DFT results

## bare (-111) surface of monoclinic HfO2, etch step Cl2(g) → Cl (on 1 Hf and 1 O) + Cl (on 1 Hf) (Cl2 breaking its Cl-Cl bond), surface area of 1.31 nm² per cell
r2SCAN+rVV10 results
remark: the saddle covers only a later part of the step
Cl-Cl distance at the transition state (a bond that the reaction breaks): 2.74 Å
lower bound on the transition state's imaginary frequency: 85 cm-1

## Si(100)-(2×1), with one Cl on each dimer atom, etch step Cl2(g) → Cl (held as an anion, near the surface but with no covalent bond to it) + Cl (on the site's own Si and its neighbour Si), with the surface's Si-Si (the named bond) parted (the first reaction of Cl2 near the Si-Si dimer bond of (*Si)2(*SiCl)SiCl), 1.18 nm² cell
r2SCAN+rVV10 results
Cl-Cl distance at the transition state (a bond that the reaction breaks): 2.10 Å
lower bound on the transition state's imaginary frequency: 85 cm-1

## dimerized Si0.5Ge0.5(100)-(2×1) with all dimer atoms singly capped by chlorine, etch step Cl2(g) → Cl (on the site's neighbour Ge and the site's own Ge) + Cl (on the site's own Ge), with the surface's Ge-Ge parted (the first reaction of Cl2 near the Ge-Si back bond of (*Ge)(*Si)GeCl2; once the site has reacted with 1 Cl2), at a site with one Ge that starts bonded to Cl at 2.18, Cl at 2.27, Si at 2.44 and Ge at 2.52 Å, 1.22 nm² cell
r2SCAN+rVV10 results
remark: includes the strain of a crowded layer; one random arrangement of the alloy
Cl-Cl distance at the transition state (a bond that the reaction breaks): 2.09 Å